Calculations on YSc2NpO8 (yttrium scandium neptunium oxide) (space group Cmmm) with DFT (r2SCAN) yield an electron DOS effective mass of 27 m_0, an electron effective density of states (Nc) at 300 K of 3.6e+21 cm⁻³, a spacing of the two lowest CBs of 0.73 eV, a hole effective mass of 1.3 m_0, an effective hole mass for density of states calculations of 5.4 m_0 and an effective valence band density of states (300 K) of 3.1e+20 cm⁻³. With r2SCAN+rVV10, we obtain for Rb2PdTe2 (rubidium palladium telluride) (space group Immm) an electron DOS effective mass of 1.9 m_0, an electron effective density of states (Nc) at 300 K of 6.8e+19 cm⁻³, a spacing of the two lowest CBs of 2.42 eV, a hole effective mass of 0.62 m_0, an effective hole mass for density of states calculations of 1.8 m_0 and an effective valence band density of states (300 K) of 6e+19 cm⁻³. With r2SCAN+rVV10, we obtain for C18H17F3N2 (space group P-1) an electron DOS effective mass of 18 m_0, an electron effective density of states (Nc) at 300 K of 1.9e+21 cm⁻³, a spacing of the two lowest CBs of 0.00 eV, a hole effective mass of 20 m_0, an effective hole mass for density of states calculations of 8.6 m_0 and an effective valence band density of states (300 K) of 6.3e+20 cm⁻³. With DFT (r2SCAN), we obtain for Na3LaTi2Nb2O12 (space group C2) an electron DOS effective mass of 1.8 m_0, an electron effective density of states (Nc) at 300 K of 5.9e+19 cm⁻³, a spacing of the two lowest CBs of 0.41 eV, a hole effective mass of 2.0 m_0, an effective hole mass for density of states calculations of 5.1 m_0 and an effective valence band density of states (300 K) of 2.9e+20 cm⁻³.